{"formula": "cleavage of the Si–O bond by aqueous F⁻ in the Si(OH)3-OSiH3 cluster model of SiO2", "case": "1 further explicit water, etchant at 1 mol/L, associative path", "xc": "B3LYP-D4/C-PCM", "remark": "this method missed its lab check; with so few waters the separated reactants lie too high, so the etchant seems too reactive", "ΔG(lower → upper point) at T = 25 °C using the barrier-determining pair from ωB97M-V [kJ mol⁻¹]": 33.9}
{"formula": "surface reaction CH3CH_ads → CH2CH_ads + H_ads on single-crystal Mo(321)", "xc": "optB88-vdW//rev-vdW-DF2", "remark": "the same calculation in rev-vdW-DF2 missed its lab check", "activation energy (Ea) relative to the adsorbed reactant state [eV]": 0.15}
{"formula": "gaseous SiCl2I", "case": "name: dichloroiodosilyl radical", "xc": "r²SCAN-D4//ωB97X-D3(BJ)", "remark": "not checked against measurements", "VIE [eV]": 8.69, "vertical electron affinity (VEA) [eV]": 1.86, "adiabatic electron affinity [eV]": 2.85, "anion VDE [eV]": 3.48}
{"formula": "Rh", "sg": "Fm-3m", "case": "cleavage through a sheet of Al on Rh sites in the (111) plane, 4.0 Al per nm² or 1 per 4 primitive cells of the plane, neutral cell, cut between atomic planes 2.19 Å apart", "xc": "r²SCAN", "remark": "this method missed its lab check", "change in relaxed work of separation per Al atom (bulk-to-surface segregation energy, negative if embrittling) [eV]": -0.08, "relative shift of the relaxed separation work from the pure-crystal value [%]": -1.1}
{"formula": "initially bare TiN(111), ending in Ti, after replacing 6.5 N per nm² by 3 Cl each", "case": "reaction N(surface) + 3 HCl(g) → 3 Cl(surface) + NH3(g), 0.93 nm^2 surface supercell", "xc": "rev-vdW-DF2//r²SCAN+rVV10", "remark": "not checked against measurements; a rebuilt layer, which a real surface needn't reach; its electronic state is in doubt; r2SCAN+rVV10's magnetism here may be an artefact; the slab may be too thin", "mean reaction energy between zero coverage and this coverage [eV]": -2.67, "avg. reaction energy, initial coverage 3.2 nm⁻², final coverage as stated [eV]": 0.29}
{"formula": "an adlayer of acac on Ru(10-11)", "case": "1.59 nm² cell, acac: acetylacetonate", "xc": "rev-vdW-DF2", "remark": "not checked against measurements; a forced packing, past saturation", "integral formation energy per adsorbate at 4.4 nm⁻² coverage, vs. CH4(g), H2O(g) and H2(g) [eV]": 4.53}
{"formula": "amorphous In-Ga oxide (In:Ga = 1:1)", "case": "O atom (bonded to 1 In and 2 Ga; 2.47 Å from the defect) at an O vacancy (charge +2; the missing O was bonded to 1 In and 2 Ga; nearest metals Ga at 1.7 Å, Ga at 1.8 Å, In at 2.1 Å, Ga at 3.0 Å and Ga at 3.2 Å)", "xc": "LAK on r²SCAN geometries", "remark": "such values missed their lab check; a learned potential made the glass", "C_Q(¹⁷O) [MHz]": 4.82}
{"formula": "one titanium atom on an unsupported GaSe monolayer with one selenium vacancy on the upper side", "xc": "RPBE on r²SCAN+rVV10 geometries", "remark": "the same calculation in r2SCAN+rVV10 missed its lab check; may not be converged", "energy of the transition state for crossing the sheet, with the free atom as zero [eV]": -2.54, "saddle-point energy for permeation through the sheet, relative to an adatom on the pristine sheet [eV]": -1.56}
{"formula": "ZnO (wurtzite)", "case": "(0001) film, +3% epitaxial strain", "xc": "LDA", "remark": "not checked against measurements", "c-axis longitudinal speed of sound under open-circuit conditions [km s⁻¹]": 5.98}
{"formula": "nitrogen-on-oxygen substitutional defect in amorphous indium-gallium-zinc oxide (In:Ga:Zn molar ratio of 4:1:1)", "case": "at the position of a host O atom formerly bound to In (2.08 Å), In (2.12 Å) and In (2.13 Å)", "xc": "HSE06", "remark": "a learned potential made the glass; not checked against measurements, and a related check on crystals missed; one site in one model", "ε(+/-) − Ev [eV]": 2.03}
{"formula": "aqueous Si–H cleavage reaction between HCl and Si(OSiH3)3-H (a molecular model of the native oxide layer on Si)", "case": "3 more waters included explicitly, 1 mol dm⁻³ etchant with its components already associated, proceeds directly with no adduct", "xc": "LC-ωPBE-D3(BJ)/SMD//B3LYP-D4", "remark": "this method missed its lab check; the change with temperature is unreliable", "log10 k (Eyring, per bond, k in s⁻¹, 80 °C, 1 M preassociated etchant)": -7.9}
{"formula": "monoclinic hafnia", "sg": "P2_1/c", "case": "Vac_Hf defect, charge +1, spin 1/2, about C1 symmetry, nucleus: Hf with 7 O at 2.03 to 2.19 Å, 2.18 Å from the atom with the most spin", "xc": "HSE06", "remark": "a lower, rearranged state exists; the state is in doubt; the isotropic part lacks core polarization", "Hf-177 isotropic HFCC [MHz]": -22.6, "dipolar ¹⁷⁷Hf hyperfine coupling constant T (A∥ = a_iso + 2T) [MHz]": -0.70}
{"formula": "Al_6 on clean α-Al2O3(0001)", "case": "most stable structure located, not reacted with the substrate", "xc": "r²SCAN+rVV10", "remark": "this method missed its lab check", "energy gain per atom on clustering of isolated adatoms (positive if clustering is favourable) [eV]": 0.40, "ΔE for detaching one adatom to infinite separation on the surface [eV]": 0.37, "excess energy per atom relative to the bulk metal [eV]": 0.45, "binding energy per atom relative to free atoms (positive = bound) [eV]": 3.29, "fragmentation energy into adsorbed clusters of 4 and 2 atoms [eV]": 1.49, "fragmentation energy into adsorbed clusters of 3 and 3 atoms [eV]": 1.18}
{"formula": "a shorted capacitor of wurtzite AlN (0001) between W(111) electrodes", "case": "8 cation planes thick, bcc W strained to fit the film, abrupt single-domain model", "xc": "TASK on r²SCAN+rVV10 geometries", "remark": "not checked against measurements", "out-of-plane electric field Ez inside the film (negative if antiparallel to P) [MV/cm]": -1.7}
{"formula": "free pair of neutral boron and sodium atoms", "case": "ΔE = E_pair − ΣE_atom, lowest electronic state identified", "xc": "scalar-relativistic PBE0", "remark": "not checked against measurements", "interatomic potential at 0.25 Å [eV]": 884.6, "interatomic potential at 0.3 Å [eV]": 627.1, "interatomic potential at 0.35 Å [eV]": 454.8, "interatomic potential at 0.4 Å [eV]": 331.5, "interatomic potential at 0.45 Å [eV]": 242.9, "interatomic potential at 0.5 Å [eV]": 179.5}
{"formula": "reaction Zn(Me-amd)(C2H5)* → Zn(C2H5)* + Me-amd* on Ir(111)", "case": "Me-amd: N,N'-dimethylacetamidinate", "xc": "r²SCAN+rVV10//rev-vdW-DF2", "remark": "this method puts whole depositions too far uphill", "ΔE of reaction with adsorbates at infinite separation [eV]": -0.49}
{"formula": "amorphous In-Ga-Zn-O (In:Ga:Zn = 10:1:1)", "case": "O atom (bonded to 3 In; 3.22 Å from the defect) at interstitial H (charge +1; as a hydroxyl; nearest metals In at 2.5 Å, In at 2.7 Å, Ga at 2.7 Å, In at 2.8 Å and In at 2.9 Å)", "xc": "LAK on r²SCAN geometries", "remark": "such values missed their lab check; a learned potential made the glass; includes a lasting rearrangement of the glass", "C_Q(¹⁷O) [MHz]": 4.19}
{"formula": "transition state of the gas-phase reaction Ru(chd)(CO)2 + SiH3OH → RuH(OSiH3)(chd)(CO)2", "case": "singlet path; second reactant: a molecular model of a lone silanol, in its smallest model; surface modeled: silica; chd: 1,3-cyclohexadiene", "xc": "ωB97X-D3(BJ)", "imaginary frequency magnitude [cm⁻¹]": 1148, "Hirshfeld group charge Q of the atoms originating from the first reactant [e]": 0.31}
{"formula": "AlAs (aluminum arsenide)", "case": "H_i defect, charge state -1", "xc": "r²SCAN", "mean Bader charge on 2 Al atoms at 1.9 Å from the defect centre [e]": 2.04, "mean Bader charge on 2 Al atoms at 2.6 Å from the defect centre [e]": 2.00, "Q_As (Bader, single atom at r = 2.8 Å from the defect centre) [e]": -1.99, "mean Bader charge on 4 As atoms at 2.9 Å from the defect centre [e]": -1.98, "Q_As (Bader, single atom at r = 3.1 Å from the defect centre) [e]": -1.98, "mean Bader charge on 2 Al atoms at 4.5 Å from the defect centre [e]": 2.00}
{"formula": "gas-phase reaction ReF6 + H2O → ReF5(OH) + HF", "xc": "ωB97M(2)//PBE0-D3(BJ)", "remark": "not checked against measurements; spin-orbit coupling is treated only roughly", "molar enthalpy of reaction, Δ_rH_m, at 298 K [kJ mol⁻¹]": -2.5}
{"formula": "gas-phase dissociative ionization e⁻ + InMe2(iBu) → InMe2⁺ + iBu + 2 e⁻", "xc": "r²SCAN-D4//ωB97X-D3(BJ)", "remark": "not checked against measurements", "reaction threshold energy from thermochemistry at 0 K [eV]": 8.18}
{"formula": "gas-phase reaction Ni(tmeda)Cl2 → Ni(tmeda)Cl + Cl", "case": "tmeda: tetramethylethylenediamine", "xc": "PBE0-D3(BJ)", "remark": "not checked against measurements", "298 K enthalpy of reaction [kJ mol⁻¹]": 360.4, "ΔS at 298 K and 1 bar [J/(mol K)]": 143}
{"formula": "(0001) surface of β-Si3N4 bearing 6.0 NH2 and 6.0 NH per square nanometer", "case": "band of the antisymmetric Mo-F stretch of F bonded to Mo (mixed with the wag of NH2 bonded to Si; motion of the slab's own bonds; 5 modes per cell) at the reacting site before the step N-MoF5* + NH3 → N-MoF4(NH2)* + HF (earlier: MoF6 binds at N-H and loses F as HF; one surface proton had also moved), supercell cross-section 1.5 nm²", "xc": "rev-vdW-DF2", "remark": "not checked against measurements; less sure, as it couples to atoms that were held", "infrared band strength per cell for out-of-plane polarisation [km/mol]": 61}
{"formula": "Heusler LuCu2In", "case": "crystal structure from r2SCAN", "xc": "PBEsol + Boltzmann transport with a constant relaxation time", "remark": "the same calculation in r2SCAN missed its lab check on Hall coefficients for a constant mean free path; the mean Hall coefficient's sign depends on the scattering that is assumed", "295 K ordinary Hall coeff. (low field, − for electrons, + for holes) [×10⁻¹⁰ m³/C]": -0.038}
{"formula": "GaN (P63mc) with Sn on 1.39% of the Ga sites (6.1×10²⁰ cm⁻³)", "case": "periodic array of neutral dopants, at the undoped r2SCAN lattice, no spin-orbit coupling", "xc": "TASK on r²SCAN geometries", "remark": "not checked against measurements", "Fermi-surface band velocity as a fraction of the undoped band's, corrected for folding by the dopant superlattice": 0.93, "Bloch spectral weight of the unfolded band at the Fermi level EF [%]": 82, "tin admixture in the band at the Fermi energy [%]": 6.1, "projected weight of the undoped band on the atom to be replaced, at the Fermi surface [%]": 0.5}
{"formula": "Cu(111)/Ru(0001) (fcc/hcp) contact with 6.8 at./nm² of interfacial O", "case": "from bottom to top, interface supercell of 13:12 surface cells, strain no more than 1.4%, close-packed rows 16° off those of the crystal before", "xc": "LAK + Landauer transport", "remark": "the same calculation in r2SCAN missed its lab check on sharp joins of pure metals; an idealized interface; a lower structure may exist", "area-normalized resistance [fΩ m²]": 1.36, "average probability that an electron coming from the lower Cu is reflected [%]": 57.2, "average probability that an electron coming from the upper Ru is reflected [%]": 72.6, "Landauer conductance per unit cross-sectional area [×10¹⁵ S/m²]": 0.4762}
{"formula": "polar orthorhombic (Pca21) ZrO2 with In on 12.5% of the cation sites and compensating vacancies on 3.12% of the O sites", "case": "0 GPa, Zr28In4O62 quasirandom supercell, single configuration, single domain, 1-axis on the long axis, 3-axis on the polarization vector as defined from cubic fluorite", "xc": "LDA", "remark": "not checked against measurements", "piezoelectric coefficient d33 [pm/V]": -2.8, "piezoelectric coefficient d31 [pm/V]": -0.3, "piezoelectric coefficient d32 [pm/V]": -2.7, "piezoelectric coefficient d15 [pm/V]": -0.5, "piezoelectric coefficient d24 [pm/V]": 10.1, "effective d33,f of a film clamped by its substrate, along c [pm/V]": -3.94}
{"formula": "CN adspecies on the Al termination of RuAl(100)", "xc": "rev-vdW-DF2", "minimum bond length from adsorbed-species carbon to surface aluminum [Å]": 1.98, "C–N bond distance in the adsorbate [Å]": 1.17}
{"formula": "adsorbed SiH3SiH2 on silicon-terminated MoSi2(10-11) (hexagonal polymorph)", "xc": "optB88-vdW//rev-vdW-DF2", "remark": "the same calculation in rev-vdW-DF2 missed its lab check; a bond is so stretched that an adsorbate may be little more than its pieces; some starts fell apart, so it may be short-lived", "formation energy referenced to gas-phase SiH4 and H2 [eV]": -0.80}
{"formula": "InGaZnO4 (IGZO)", "sg": "P2/m", "case": "Vac_O–H_i center, cation-ordered model, O sublattice site surrounded by 3 In + 1 Zn at 2.12 Å on average, spin moment 1 μB at charge +2 and 0 μB at charge +1, higher-energy local minimum at charge +1", "xc": "r²SCAN", "remark": "one charge is never the lowest (negative U); the pair isn't bound at some charges; one vibration describes it poorly; such barriers missed their lab check, and real ones can be far lower", "classical barrier to electron trapping by the defect in charge state +2, from configuration-coordinate curves [eV]": 0.05, "Marcus activation energy for electron capture by the defect in charge state +2 [eV]": 0.05, "non-radiative hole-capture barrier by Marcus theory, starting from charge state +1 [eV]": 0.02}
{"formula": "porous organosilicate glass (SiCOH) with a CH3:Si ratio of 2:3 (Si27C18O45H54 model)", "case": "reaction Si-O + HBr → Si-Br + H-O of one molecule with one Si-O bond, pre-reactive complex for attack on Si with 3 O and 1 C neighbours, at one 1.64 Å bond chosen for a low-lying transition state, the departing O joined to 2 Si at 128° to the bond", "xc": "r²SCAN+rVV10", "remark": "the glass is a bond-switching model", "distance between the attacked Si and the leaving O [Å]": 1.65, "r(Si_attacked–Br_molecule) [Å]": 4.03, "Br(molecule)–H(transferred) distance [Å]": 1.44, "distance between the leaving O and the transferred H [Å]": 3.33}
{"formula": "rutile stannic oxide", "sg": "P4_2/mnm", "case": "Ca_Sn defect", "xc": "DD-RSH-CAM", "nearest-neighbour Ca–O distance, charge state +1 [Å]": 2.08, "off-center distance of the Ca dopant, charge state +1 [Å]": 0.37, "nearest-neighbour Ca–O distance, charge state 0 [Å]": 2.20, "off-center distance of the Ca dopant, charge state 0 [Å]": 0.00, "nearest-neighbour Ca–O distance, charge state -1 [Å]": 2.19, "off-center distance of the Ca dopant, charge state -1 [Å]": 0.11}